Relaxed structures from a DFT study of interstitial O near the interface of Si4O5N2 on Si(001)

They can include metastable forms and reference structures, such as a clean host or a free molecule. Learned potentials proposed many of the starting structures, and made any amorphous part.

A periodic cell (H6N22O55Si154, charge +1, net moment 1 μB), relaxed in HSE06:
237
Lattice="11.5491 0 0 0 11.5491 0 -0.5436 -0.5228 28.8671" pbc="T T T"
O 10.908 7.267 0.154
O 0.392 11.351 0.342
O 3.301 11.323 0.367
Si 10.299 11.413 0.52
Si 9.294 3.825 0.556
O 5.155 6.028 0.622
Si 4.944 11.254 0.631
Si 2.186 3.565 0.669
Si 4.579 7.537 0.68
Si 5.171 3.287 0.826
Si 9.47 7.436 0.989
Si 2.278 7.579 1.038
Si 1.843 11.352 1.146
Si 9.567 1.787 1.829
O 5.559 8.076 1.865
Si 9.558 9.565 1.97
Si 5.489 1.464 2.145
Si 5.474 5.232 2.053
Si 1.803 5.523 2.059
Si 9.392 5.505 2.219
Si 1.841 1.834 2.259
Si 5.539 9.663 2.309
Si 1.819 9.412 2.402
Si 7.592 1.719 3.267
Si 11.356 1.861 3.425
Si 7.408 5.59 3.416
Si 11.405 5.551 3.436
Si 7.628 9.649 3.398
Si 3.658 5.552 3.525
Si 11.337 9.455 3.526
Si 3.707 1.721 3.641
Si 3.689 9.565 3.755
Si 7.511 3.644 4.741
Si 7.517 7.601 4.698
Si 7.599 -0.067 4.821
Si 11.368 7.492 4.819
Si 11.372 11.446 4.794
Si 3.713 3.682 4.935
Si 11.386 3.704 4.876
Si 3.714 7.507 4.888
Si 3.656 11.443 5.069
Si 9.418 7.53 6.135
Si 9.487 -0.104 6.198
Si 1.758 3.682 6.245
Si 5.665 3.667 6.221
Si 9.425 3.698 6.17
Si 1.747 7.533 6.189
Si 5.667 7.551 6.177
Si 5.68 11.426 6.221
Si 1.675 -0.114 6.26
Si 5.669 5.626 7.547
Si 9.436 5.63 7.54
Si 1.73 9.472 7.537
Si 5.651 9.476 7.538
Si 9.463 9.477 7.504
Si 1.742 1.78 7.618
Si 5.649 1.763 7.596
Si 9.472 1.794 7.575
Si 1.763 5.628 7.582
Si 3.687 9.488 8.844
Si 3.704 1.75 8.915
Si 7.558 1.759 8.946
Si 3.725 5.639 8.906
Si 7.553 5.636 8.947
Si 11.369 5.638 8.923
Si 7.564 9.492 8.905
Si 11.37 9.486 8.897
Si -0.169 1.779 8.959
Si 3.719 3.683 10.24
Si 3.691 7.603 10.238
Si -0.152 -0.163 10.304
Si 3.705 -0.185 10.254
Si 7.557 -0.16 10.318
Si -0.15 3.701 10.284
Si 7.545 3.687 10.268
Si -0.158 7.591 10.267
Si 7.554 7.588 10.274
Si 1.81 -0.204 11.636
Si 9.462 3.65 11.608
Si 1.809 3.668 11.604
Si 5.625 3.689 11.621
Si 1.776 7.577 11.627
Si 9.477 7.617 11.631
Si 5.608 7.67 11.602
Si 5.597 -0.16 11.652
Si 9.483 -0.148 11.688
Si 9.504 5.617 12.834
Si 5.572 5.702 12.832
Si 1.798 5.609 12.916
Si 1.838 1.727 12.963
Si 5.612 1.759 13.005
Si 9.489 1.776 13.055
Si 1.816 9.462 13.073
Si 5.635 9.531 13.106
Si 9.465 9.503 13.084
Si 7.54 5.773 14.047
Si -0.16 5.466 14.203
Si -0.058 1.671 14.329
Si 3.72 5.699 14.28
Si 7.516 1.732 14.394
Si 3.711 1.811 14.409
Si -0.137 9.424 14.414
Si 3.726 9.475 14.515
Si 7.564 9.643 14.524
Si 7.29 3.865 15.294
Si -0.118 7.352 15.532
Si 7.537 7.553 15.576
Si 0.031 3.583 15.68
Si 3.639 3.824 15.687
Si -0.182 -0.205 15.791
Si 3.724 -0.087 15.81
Si 3.751 7.489 15.85
Si 7.598 0.003 16.082
O 10.274 3.122 16.572
Si 5.582 4.466 16.781
Si 9.473 7.054 16.773
Si 8.862 3.84 16.895
Si 5.786 6.811 16.938
Si 1.713 6.877 16.915
Si 1.736 0.195 17.022
H 1.722 1.695 17.021
Si 1.807 4.387 17.053
Si 5.533 -0.03 17.347
N 9.248 5.412 17.427
Si 9.662 -0.023 17.472
O 8.117 2.767 17.905
O 1.385 7.819 18.219
O 5.298 10.115 18.217
O 5.869 3.962 18.346
N 9.743 7.622 18.402
O 9.483 10.207 18.403
N 5.555 1.328 18.49
O 1.995 3.694 18.535
O 6.287 6.985 18.491
O 10.163 1.091 18.577
Si 6.72 2.627 18.703
Si 9.665 6.008 18.959
Si 1.794 -0.066 19.36
Si 9.373 8.94 19.4
O 11.092 5.44 19.463
O 3.389 8.643 19.59
Si 4.385 9.923 19.574
N 3.496 -0.138 19.654
Si 1.782 8.356 19.686
Si 4.462 1.276 19.857
N 0.994 1.482 19.935
Si 7.121 7.093 19.883
Si 1.884 3.028 20.018
N 7.783 8.698 19.997
N 1.145 9.97 20.031
Si 10.818 1.302 20.059
N 8.452 5.942 20.136
O 7.194 2.402 20.221
N 3.427 2.504 20.601
O 1.319 7.091 20.673
O 10.348 9.016 20.744
O 7.494 -0.263 20.83
Si 0.407 5.695 20.814
O 5.392 9.693 20.811
O 10.595 -0.026 20.942
O 10.07 2.459 20.918
H 6.116 6.881 20.926
O 1.283 4.286 20.951
Si 6.993 9.763 21.069
Si -0.12 10.168 21.182
Si 6.941 1.199 21.303
N 5.264 1.093 21.418
Si 8.981 5.647 21.74
N 10.719 5.871 22.032
H 2.759 0.56 22.131
Si 3.785 1.605 22.117
O 8.599 4.157 22.23
Si 9.191 2.661 22.288
O 7.918 1.665 22.502
O 8.063 6.69 22.571
O 7.299 9.27 22.595
O 0.546 10.325 22.665
Si 7.2 7.824 23.318
O 5.613 7.445 23.376
O 10.116 2.436 23.584
O 3.887 2.047 23.683
H 1.253 4.757 23.717
Si 10.933 6.163 23.719
O 10.772 7.745 24.08
Si 0.991 10.866 24.155
H 7.049 4.386 24.34
N 0.832 5.46 24.309
O 2.489 -0.081 24.4
O 3.208 8.088 24.358
O 9.621 5.539 24.458
O 0.019 0.526 24.584
Si 4.69 7.517 24.7
Si 3.551 1.028 24.942
Si 10.473 1.647 24.941
N 7.803 7.753 24.924
N 0.861 9.472 25.137
N 7.09 4.953 25.174
Si 8.359 6.093 25.311
O 4.892 0.263 25.435
O 4.592 6.033 25.385
Si 10.889 8.744 25.355
O 9.768 9.897 25.47
O 9.21 0.909 25.637
Si 2.175 8.487 25.562
N 5.356 8.623 25.84
O 11.035 2.742 25.979
Si 1.326 5.536 25.959
Si 7.038 8.832 26.046
N 7.257 10.554 26.049
O 3.022 1.934 26.174
Si 5.72 5.149 26.173
O 1.794 7.057 26.228
Si 8.889 11.007 26.269
O 2.453 4.455 26.39
Si 5.911 -0.082 26.662
O 10.88 7.895 26.725
O 2.932 9.354 26.686
N 5.08 3.679 26.805
N 8.852 6.16 26.936
Si 3.387 3.288 27.017
N -0.019 5.233 26.999
Si 4.433 9.098 27.189
O 6.459 1.298 27.314
Si -0.412 3.594 27.337
O 6.284 6.026 27.431
Si 10.444 6.494 27.415
O 7.435 8.377 27.561
Si 6.054 2.751 27.931
Si 7.616 6.794 27.941
N 5.077 10.54 27.894
O 9.216 11.002 27.865
O 0.683 2.843 28.248
O 9.841 3.554 28.269
O 4.372 7.905 28.262
O 7.394 3.428 28.527
H 1.207 7.283 28.552
N 3.17 3.001 28.741

A periodic cell (H6N22O54Si154), relaxed in r2SCAN:
236
Lattice="11.5491 0 0 0 11.5491 0 -0.5436 -0.5228 28.8671" pbc="T T T"
O 10.907 7.28 0.153
O 3.305 11.327 0.322
O 0.399 11.352 0.291
Si 10.304 11.42 0.487
Si 2.173 3.559 0.644
Si 9.295 3.837 0.551
O 5.153 6.026 0.588
Si 4.573 7.536 0.65
Si 4.947 11.254 0.621
Si 5.179 3.284 0.824
Si 9.466 7.446 0.997
Si 2.273 7.587 1.009
Si 1.846 11.353 1.116
Si 9.564 1.789 1.804
O 5.555 8.072 1.836
Si 9.559 9.579 1.95
Si 5.473 5.235 2.032
Si 1.79 5.526 2.017
Si 5.486 1.459 2.132
Si 1.835 1.829 2.228
Si 9.388 5.51 2.215
Si 5.54 9.665 2.281
Si 1.823 9.423 2.373
Si 7.588 1.722 3.256
Si 11.355 1.859 3.409
Si 7.399 5.599 3.405
Si 11.407 5.56 3.425
Si 7.625 9.652 3.38
Si 3.651 5.56 3.5
Si 11.344 9.456 3.508
Si 3.698 1.727 3.627
Si 3.695 9.568 3.734
Si 7.507 3.65 4.731
Si 7.513 7.606 4.691
Si 7.594 -0.066 4.81
Si 11.365 7.5 4.808
Si 11.373 11.448 4.78
Si 3.708 3.689 4.914
Si 11.388 3.705 4.858
Si 3.708 7.514 4.869
Si 3.65 11.449 5.048
Si 9.418 7.534 6.131
Si 9.487 -0.104 6.188
Si 1.757 3.686 6.238
Si 5.656 3.676 6.214
Si 9.426 3.703 6.161
Si 1.747 7.536 6.185
Si 5.658 7.555 6.172
Si 5.671 11.429 6.214
Si 1.678 -0.114 6.254
Si 9.435 5.634 7.539
Si 1.726 9.475 7.538
Si 5.644 9.48 7.539
Si 9.461 9.48 7.503
Si 1.741 1.783 7.613
Si 5.645 1.768 7.59
Si 9.471 1.795 7.568
Si 1.762 5.633 7.582
Si 5.668 5.634 7.55
Si 3.701 1.755 8.919
Si 7.556 1.764 8.943
Si 3.721 5.644 8.918
Si 11.369 5.64 8.929
Si 3.682 9.49 8.858
Si 7.561 9.496 8.907
Si 11.37 9.488 8.903
Si -0.168 1.783 8.958
Si 7.554 5.639 8.95
Si -0.155 -0.158 10.311
Si 3.702 -0.178 10.268
Si 7.557 -0.154 10.322
Si -0.155 3.701 10.293
Si 3.719 3.685 10.255
Si 7.546 3.688 10.274
Si -0.162 7.596 10.28
Si 3.689 7.608 10.265
Si 7.558 7.594 10.283
Si 1.803 3.671 11.619
Si 5.629 3.689 11.635
Si 9.458 3.652 11.621
Si 9.479 7.624 11.649
Si 5.62 7.669 11.622
Si 1.805 -0.194 11.654
Si 5.601 -0.156 11.663
Si 9.483 -0.143 11.699
Si 1.765 7.583 11.657
Si 9.497 5.621 12.848
Si 1.784 5.604 12.944
Si 5.579 5.699 12.858
Si 1.831 1.734 12.991
Si 5.622 1.759 13.024
Si 9.486 1.779 13.074
Si 1.805 9.479 13.104
Si 5.651 9.538 13.124
Si 9.47 9.514 13.108
Si 7.548 5.767 14.08
Si -0.183 5.465 14.234
Si 3.716 5.697 14.294
Si -0.072 1.681 14.361
Si 7.524 1.72 14.427
Si 3.72 1.808 14.421
Si -0.148 9.464 14.463
Si 3.737 9.473 14.519
Si 7.581 9.661 14.559
Si 7.333 3.849 15.33
Si -0.12 7.369 15.541
Si 7.539 7.566 15.596
Si 0.027 3.583 15.721
Si 3.661 3.819 15.704
Si 3.767 -0.096 15.813
Si -0.205 -0.158 15.87
Si 3.749 7.495 15.866
Si 7.66 0.019 16.153
O 10.331 3.101 16.719
Si 5.606 4.466 16.794
Si 9.479 7.077 16.782
Si 8.893 3.832 16.947
Si 5.785 6.816 16.946
Si 1.709 6.88 16.919
Si 1.774 0.165 17.01
H 1.795 1.663 17.082
Si 1.821 4.392 17.052
Si 5.569 -0.038 17.359
N 9.256 5.425 17.43
Si 9.724 0.114 17.69
O 8.161 2.78 18.003
O 1.361 7.805 18.236
O 5.315 10.105 18.235
O 5.882 3.972 18.371
N 9.757 7.638 18.42
N 5.561 1.324 18.513
O 1.981 3.7 18.542
O 6.269 6.988 18.51
O 9.545 10.25 18.512
Si 6.72 2.633 18.74
Si 9.675 6.017 18.961
Si 1.784 -0.106 19.335
Si 9.387 8.939 19.439
O 11.099 5.432 19.458
O 3.387 8.619 19.589
Si 4.384 9.902 19.579
N 3.485 -0.163 19.662
Si 1.777 8.333 19.698
Si 10.731 1.234 19.911
Si 4.443 1.256 19.862
N 0.936 1.452 19.862
Si 7.119 7.089 19.89
Si 1.84 2.997 20.002
N 7.783 8.696 20.003
N 1.135 9.943 20.041
N 8.454 5.937 20.132
O 7.147 2.422 20.276
N 3.38 2.47 20.596
O 1.33 7.062 20.69
O 7.468 -0.261 20.822
O 9.991 2.406 20.798
Si 0.406 5.671 20.82
O 10.348 8.973 20.803
O 5.383 9.67 20.828
O 10.556 -0.056 20.884
H 6.125 6.873 20.941
O 1.251 4.244 20.961
Si 6.988 9.757 21.072
Si -0.133 10.159 21.186
Si 6.909 1.19 21.331
N 5.23 1.073 21.441
Si 8.982 5.628 21.734
N 10.716 5.852 22.031
H 2.709 0.551 22.14
Si 3.741 1.59 22.121
Si 9.191 2.624 22.225
O 8.608 4.128 22.206
O 7.916 1.64 22.515
O 8.067 6.671 22.572
O 7.312 9.268 22.599
O 0.523 10.368 22.667
Si 7.213 7.816 23.318
O 5.623 7.437 23.366
O 10.169 2.399 23.49
O 3.849 2.054 23.68
H 1.216 4.702 23.737
Si 10.935 6.151 23.715
O 10.774 7.737 24.064
Si 0.995 10.877 24.163
H 7.053 4.375 24.337
N 0.842 5.457 24.299
O 3.211 8.095 24.337
O 2.507 -0.104 24.406
O 9.624 5.523 24.461
O 0.054 0.552 24.62
Si 4.692 7.519 24.688
Si 3.549 1.028 24.948
Si 10.477 1.667 24.899
N 7.818 7.75 24.921
N 0.858 9.471 25.122
N 7.087 4.951 25.167
Si 8.363 6.083 25.316
Si 10.884 8.747 25.336
O 4.909 0.286 25.42
O 4.582 6.034 25.374
O 9.774 9.915 25.421
Si 2.18 8.497 25.545
O 9.2 0.926 25.573
N 5.364 8.628 25.82
O 10.991 2.796 25.928
Si 1.333 5.542 25.954
Si 7.046 8.836 26.035
N 7.263 10.559 26.022
O 3.008 1.927 26.178
Si 5.712 5.147 26.166
O 1.795 7.068 26.211
Si 8.893 11.024 26.228
O 2.459 4.457 26.378
Si 5.925 -0.072 26.652
O 10.862 7.908 26.713
O 2.94 9.373 26.661
N 5.078 3.673 26.791
N 8.851 6.152 26.941
Si 3.384 3.285 27.019
N -0.013 5.248 26.995
Si 4.44 9.108 27.171
O 6.487 1.306 27.302
Si -0.412 3.604 27.317
O 6.277 6.038 27.413
Si 10.443 6.503 27.416
O 7.442 8.384 27.552
O 9.23 11.027 27.82
Si 6.062 2.757 27.928
Si 7.611 6.797 27.946
N 5.089 10.546 27.875
O 0.704 2.829 28.184
O 4.373 7.896 28.222
O 9.859 3.562 28.272
O 7.406 3.458 28.493
H 1.205 7.308 28.522
N 3.172 2.999 28.735

A periodic cell (H12N44O109Si308), relaxed in HSE06:
473
Lattice="11.5491 11.5491 0 -11.5491 11.5491 0 -0.5436 -0.5228 28.8671" pbc="T T T"
O -0.638 7.275 0.158
O -0.637 18.824 0.159
O -11.156 11.352 0.33
O 0.392 11.352 0.332
O -8.248 11.319 0.351
O 3.303 11.319 0.351
Si -1.249 11.414 0.528
Si 10.301 11.414 0.523
Si -2.25 3.827 0.571
O 5.155 6.029 0.62
Si -6.607 11.247 0.638
Si 4.944 11.248 0.637
Si -2.249 15.374 0.57
O 5.153 17.578 0.614
Si 2.189 3.567 0.676
Si -6.974 7.537 0.679
Si 4.576 7.537 0.683
Si 2.195 15.113 0.666
Si -6.371 14.84 0.841
Si 5.179 14.839 0.829
Si -2.076 7.442 0.998
Si 2.277 7.582 1.045
Si -2.075 18.99 1.001
Si 2.276 19.132 1.043
Si -9.704 11.351 1.142
Si 1.846 11.351 1.142
Si -1.981 13.335 1.832
Si 9.568 13.334 1.829
O -5.991 8.073 1.862
O 5.558 8.073 1.866
Si -1.989 9.569 1.975
Si 9.561 9.57 1.973
Si 1.801 17.071 2.046
Si 1.797 5.524 2.053
Si -6.065 13.007 2.142
Si 5.486 13.011 2.137
Si -6.078 16.785 2.058
Si 5.47 16.784 2.052
Si -2.164 5.51 2.225
Si -9.706 13.377 2.249
Si 1.847 13.379 2.246
Si -2.161 17.057 2.225
Si -6.011 9.663 2.302
Si 5.539 9.665 2.303
Si 1.82 9.422 2.398
Si 1.82 20.971 2.398
Si -3.964 13.269 3.269
Si 7.586 13.268 3.267
Si -0.189 1.858 3.425
Si -4.15 5.598 3.421
Si -0.148 5.556 3.44
Si -3.926 9.649 3.397
Si 7.624 9.647 3.396
Si -0.187 13.409 3.424
Si -4.146 17.144 3.422
Si -0.143 17.104 3.437
Si 3.653 5.559 3.526
Si -0.206 9.45 3.529
Si 3.655 17.109 3.523
Si -0.207 21 3.528
Si -7.846 13.271 3.644
Si 3.706 13.273 3.64
Si -7.856 9.566 3.753
Si 3.694 9.566 3.753
Si -4.042 7.606 4.706
Si 7.511 7.602 4.705
Si -4.045 15.194 4.743
Si 7.506 15.195 4.739
Si -0.188 7.494 4.822
Si -0.178 11.447 4.79
Si 11.37 11.446 4.792
Si -3.959 11.483 4.822
Si 7.591 11.481 4.82
Si -0.187 19.042 4.821
Si -0.166 3.701 4.87
Si 3.705 7.513 4.885
Si -7.842 15.232 4.928
Si 3.709 15.233 4.926
Si -0.164 15.251 4.87
Si 3.706 19.063 4.884
Si -7.901 11.447 5.064
Si 3.65 11.449 5.06
Si -2.136 7.53 6.14
Si -2.134 19.077 6.14
Si -2.129 3.697 6.169
Si 1.753 3.681 6.245
Si 1.742 7.531 6.193
Si 5.655 7.548 6.182
Si -5.896 7.558 6.186
Si -5.881 11.427 6.224
Si -2.065 11.444 6.194
Si 5.67 11.423 6.221
Si 9.484 11.441 6.196
Si -5.896 15.218 6.223
Si -2.128 15.247 6.169
Si 1.755 15.232 6.242
Si 5.657 15.22 6.219
Si 1.743 19.082 6.192
Si -9.876 11.433 6.261
Si 1.675 11.434 6.257
Si -5.885 5.629 7.549
Si -2.12 5.628 7.543
Si -2.096 9.479 7.507
Si 1.72 9.473 7.535
Si 5.638 9.473 7.542
Si 9.456 9.475 7.509
Si -2.121 17.176 7.544
Si 1.718 21.022 7.539
Si 1.732 1.779 7.619
Si 1.755 5.627 7.584
Si -5.916 9.485 7.551
Si -5.914 13.314 7.599
Si -2.087 13.341 7.574
Si 1.734 13.329 7.614
Si 5.641 13.313 7.591
Si 9.463 13.339 7.574
Si -5.891 17.173 7.556
Si 1.756 17.178 7.581
Si -4.003 5.634 8.949
Si -0.186 5.634 8.927
Si 3.709 5.63 8.918
Si -7.884 9.503 8.863
Si -3.996 9.495 8.909
Si -0.184 9.49 8.898
Si 3.672 9.481 8.851
Si 7.553 9.487 8.907
Si -7.86 13.301 8.924
Si -4.003 13.309 8.946
Si 3.696 13.299 8.911
Si 7.548 13.306 8.944
Si -0.185 17.183 8.925
Si 3.717 17.189 8.906
Si -0.183 21.032 8.904
Si -0.177 1.778 8.961
Si -0.175 13.33 8.958
Si -4.006 17.179 8.95
Si -7.868 7.607 10.241
Si 3.71 15.231 10.24
Si -4.011 3.684 10.27
Si -0.163 3.697 10.291
Si -4.002 7.589 10.277
Si -0.166 7.595 10.267
Si 3.673 7.595 10.251
Si 7.542 7.583 10.279
Si -11.713 11.385 10.31
Si -7.878 11.381 10.286
Si -4.009 11.393 10.323
Si -0.164 11.39 10.307
Si 3.695 11.364 10.252
Si 7.543 11.385 10.317
Si -7.852 15.225 10.262
Si -4.016 15.232 10.276
Si -0.161 15.248 10.29
Si -0.167 19.135 10.275
Si -2.098 3.648 11.612
Si 1.782 3.659 11.631
Si -2.074 7.621 11.627
Si 1.754 7.565 11.643
Si -5.95 7.673 11.601
Si 5.594 7.66 11.607
Si 1.803 11.351 11.636
Si -5.938 15.234 11.629
Si -2.098 15.197 11.612
Si 1.801 15.218 11.606
Si 5.615 15.236 11.617
Si 1.77 19.122 11.634
Si -2.082 19.154 11.632
Si -9.778 11.375 11.684
Si -5.969 11.395 11.661
Si -2.079 11.407 11.689
Si 5.585 11.384 11.652
Si 9.471 11.39 11.683
Si -2.049 5.622 12.828
Si -5.989 5.703 12.825
Si 5.555 5.695 12.845
Si -2.061 17.159 12.843
Si 1.762 5.595 12.947
Si 1.798 17.153 12.928
Si -2.086 1.762 13.047
Si -5.962 13.311 13.021
Si 1.831 13.28 12.969
Si 5.595 13.306 13
Si -9.74 9.461 13.08
Si -5.919 9.533 13.109
Si -2.092 9.508 13.081
Si 1.809 9.465 13.069
Si 5.623 9.524 13.107
Si 9.457 9.49 13.08
Si -9.793 13.303 13.051
Si -2.076 13.328 13.063
Si -4.014 5.785 14.018
Si -4.024 17.312 14.055
Si -0.201 5.445 14.24
Si -0.168 17.017 14.202
Si 3.697 5.684 14.289
Si -0.069 13.224 14.327
Si 3.725 17.237 14.286
Si -0.171 1.71 14.435
Si -0.141 9.435 14.399
Si -4.051 13.287 14.4
Si 7.503 13.274 14.369
Si -7.869 13.363 14.426
Si 3.709 13.361 14.411
Si -0.145 20.96 14.407
Si -7.824 9.47 14.519
Si 3.715 9.465 14.516
Si -3.987 9.645 14.522
Si 7.559 9.624 14.513
Si -4.182 3.867 15.258
Si -4.303 15.413 15.312
Si -0.118 7.369 15.52
Si -0.121 18.898 15.537
Si 7.524 7.543 15.584
Si -4.004 7.553 15.568
Si 3.555 3.817 15.713
Si 0.028 15.137 15.672
Si 3.693 15.366 15.709
Si -0.264 3.618 15.826
Si -11.74 11.314 15.804
Si -0.179 11.347 15.79
Si -7.824 11.458 15.816
Si 3.733 11.457 15.804
Si -7.789 7.481 15.853
Si 3.734 7.477 15.858
Si 7.616 11.538 16.052
Si -3.949 11.555 16.084
O -1.29 14.689 16.558
Si -2.472 3.86 16.74
Si -2.058 7.077 16.762
Si -6.028 16.005 16.797
Si 5.679 16.008 16.767
Si -2.08 18.611 16.773
Si -5.745 6.808 16.931
Si 5.769 6.799 16.941
Si 1.689 6.877 16.916
Si -2.704 15.4 16.892
Si 1.722 18.425 16.909
Si -9.813 11.737 17.019
Si 1.747 11.75 17.012
H -9.835 13.236 17.018
H 1.734 13.25 17.013
Si 1.827 15.935 17.038
Si 1.681 4.374 17.062
Si -6.01 11.515 17.345
Si 5.568 11.518 17.306
N -2.259 5.428 17.41
N -2.304 16.969 17.428
Si -1.88 11.537 17.465
Si 9.667 11.503 17.471
O -3.251 2.752 17.752
O -3.432 14.329 17.919
O 1.387 7.839 18.219
O -6.243 10.111 18.22
O 5.35 10.127 18.207
O 1.394 19.363 18.223
O 6.054 15.504 18.318
N -1.795 7.637 18.397
O -2.057 10.225 18.409
O 9.457 10.22 18.442
N 5.636 12.905 18.417
O -5.699 15.507 18.36
N -1.8 19.176 18.409
O -1.33 1.099 18.539
O 1.97 3.703 18.543
O -5.247 6.995 18.488
O 6.282 6.969 18.496
N -5.986 12.872 18.496
O 2 15.257 18.532
O -1.364 12.654 18.568
Si 6.9 14.145 18.587
Si -4.833 14.18 18.707
Si -1.86 6.018 18.944
Si -1.877 17.557 18.958
Si 1.831 11.508 19.349
Si -2.159 8.952 19.396
Si -9.742 11.48 19.356
Si -2.182 20.482 19.414
O -0.433 5.458 19.463
Si 4.416 9.955 19.549
O -0.45 16.991 19.465
O -8.154 8.642 19.598
O 3.413 8.678 19.561
Si -7.154 9.92 19.575
N 3.547 11.459 19.602
Si 1.808 8.377 19.676
N -8.043 11.407 19.66
Si 1.788 19.904 19.686
Si 4.527 12.882 19.781
N 1.021 1.481 19.937
Si -4.406 7.098 19.873
Si -7.078 12.821 19.86
N 1.018 13.044 19.937
Si -4.431 18.618 19.884
Si -0.701 1.307 20.039
Si 1.896 3.036 20.024
N -3.746 8.704 20
N 7.78 8.67 20.011
N -10.399 9.969 20.032
N 1.186 9.995 20.037
Si -0.711 12.862 20.049
Si 1.907 14.589 20.011
N -3.07 5.952 20.126
O 7.403 13.854 20.087
N -3.09 17.478 20.136
O -4.357 13.958 20.228
N -8.108 14.059 20.601
N 3.462 14.071 20.566
O 1.352 7.108 20.669
O -1.168 9.028 20.731
O 1.324 18.643 20.678
Si 0.434 5.714 20.813
O -6.145 9.688 20.811
O 5.399 9.721 20.809
O 7.547 11.247 20.83
O -4.049 11.289 20.828
Si 0.416 17.245 20.815
O -1.203 20.57 20.757
O -1.414 2.479 20.908
H 6.115 6.849 20.929
H -5.408 6.88 20.919
O -0.935 11.534 20.93
O 10.6 11.53 20.916
O -1.465 14.013 20.914
O 1.303 4.3 20.96
O 1.3 15.841 20.951
Si 7 9.744 21.075
Si -4.544 9.764 21.067
Si -0.093 10.185 21.174
Si 7.035 12.74 21.226
Si -0.117 21.725 21.178
Si -4.601 12.75 21.304
N 5.356 12.723 21.327
N -6.278 12.638 21.424
Si -2.542 5.663 21.73
Si -2.56 17.191 21.741
N -0.807 5.892 22.029
N -0.823 17.417 22.033
H -8.787 12.119 22.13
H 2.896 12.06 22.082
Si -7.756 13.159 22.119
Si 3.867 13.157 22.064
O -2.915 4.166 22.208
O -2.941 15.701 22.234
Si -2.311 2.675 22.268
Si -2.344 14.207 22.285
O -3.618 13.211 22.5
O 7.968 13.224 22.451
O -3.471 6.698 22.561
O -4.239 9.274 22.595
O 7.292 9.259 22.604
O -3.481 18.235 22.567
O -11.008 10.349 22.663
O 0.556 10.343 22.663
Si -4.336 7.826 23.316
Si 7.204 7.811 23.325
O -5.923 7.446 23.371
O 5.618 7.428 23.38
O -1.41 2.444 23.58
O 3.946 13.585 23.637
O -1.419 13.978 23.58
H 1.249 4.746 23.724
Si -0.601 6.173 23.721
O -7.655 13.601 23.684
H 1.24 16.286 23.727
Si -0.611 17.711 23.722
O -0.761 7.752 24.086
O -0.77 19.293 24.081
Si -10.553 10.876 24.157
Si 1.005 10.879 24.154
H -4.481 4.384 24.342
N 0.842 5.461 24.31
O -8.33 8.086 24.349
N 0.836 17.006 24.309
O -1.92 5.548 24.448
O 3.218 8.084 24.354
O -9.054 11.476 24.397
O 2.502 11.491 24.367
H -4.488 15.924 24.353
O -1.926 17.088 24.457
O 0.029 0.537 24.596
O 0.032 12.083 24.597
Si -6.847 7.517 24.698
Si 4.697 7.51 24.706
Si -1.072 1.655 24.945
N -3.736 7.758 24.92
Si -7.991 12.583 24.947
Si 3.579 12.588 24.91
Si -1.071 13.2 24.947
N -3.739 19.298 24.927
N 0.875 9.482 25.132
N 0.868 21.023 25.126
N -4.444 4.958 25.171
N -4.452 16.5 25.18
Si -3.177 6.099 25.311
Si -3.183 17.639 25.32
O -6.943 6.032 25.378
O 4.598 6.027 25.391
Si -0.646 8.754 25.361
O -6.651 11.815 25.434
O 4.902 11.809 25.423
Si -0.652 20.295 25.355
O -1.77 9.903 25.474
O 9.777 9.9 25.467
Si -9.364 8.49 25.552
Si 2.186 8.491 25.558
O -2.335 12.458 25.633
O 9.21 12.457 25.621
N -6.185 8.623 25.837
N 5.363 8.618 25.841
O -0.53 2.754 25.987
Si 1.335 5.537 25.963
Si -4.505 8.836 26.044
Si 7.044 8.831 26.048
N -4.287 10.557 26.045
N 7.262 10.552 26.045
O -0.526 14.305 25.98
Si 1.333 17.087 25.961
O 3.042 13.507 26.128
Si -5.815 5.149 26.173
O 1.8 7.062 26.22
O -8.522 13.49 26.174
Si -5.822 16.693 26.183
O 1.798 18.611 26.215
Si -2.656 11.01 26.276
Si 8.893 11.008 26.269
O 2.463 4.458 26.39
O 2.465 16.012 26.386
O -0.653 7.904 26.729
O -8.607 9.358 26.672
O 2.944 9.359 26.677
Si -5.635 11.466 26.667
Si 5.914 11.465 26.661
O -0.661 19.448 26.724
N -6.463 15.226 26.812
N 5.094 15.23 26.802
N -2.682 6.169 26.933
N -2.686 17.71 26.941
N -0.011 5.24 27.001
Si -8.157 14.84 27.031
Si 3.4 14.841 27.012
N -0.011 16.787 27.003
Si -7.11 9.097 27.19
Si 4.441 9.097 27.194
O -5.089 12.847 27.316
O 6.459 12.848 27.306
Si -0.406 15.147 27.347
Si -0.405 3.601 27.35
O -5.251 6.031 27.425
Si -1.093 6.503 27.422
O -5.255 17.577 27.432
Si -1.096 18.048 27.424
O -4.104 8.38 27.556
O 7.445 8.377 27.56
Si -3.92 6.799 27.944
N -6.467 10.536 27.893
N 5.084 10.538 27.892
O -2.335 11.006 27.868
O 9.22 11.008 27.861
Si -5.49 14.3 27.946
Si 6.063 14.302 27.936
Si -3.923 18.344 27.95
O 0.702 2.844 28.236
O 0.701 14.389 28.232
O -1.689 3.573 28.296
O -7.18 7.896 28.25
O 4.371 7.898 28.256
O -1.691 15.115 28.29
O -4.135 3.423 28.512
O -4.138 14.973 28.518
H 1.216 7.284 28.553
H 1.214 18.838 28.552
N 3.18 14.545 28.728
N -8.373 14.554 28.747
